First-principles data

When TiInN2 (space group C2/m) is calculated with PBE, the minimum distance from In to its nearest neighbors is 2.218 Å and the largest In–ligand distance in the first coordination shell is 2.395 Å.

When Al2In3ScN6 (space group Cm) is calculated with PBEsol, the minimum distance from In to its nearest neighbors is 2.100 Å and the largest In–ligand distance in the first coordination shell is 2.190 Å.

We ran PBEsol on GaYInScN4 (space group P2/m) and found that its minimum distance from In to its nearest neighbors is 2.234 Å and its largest In–ligand distance in the first coordination shell is 2.434 Å.

When In2Ga2As3Sb (space group Pm) is calculated with PBEsol, the minimum distance from In to its nearest neighbors is 2.624 Å and the largest In–ligand distance in the first coordination shell is 2.787 Å.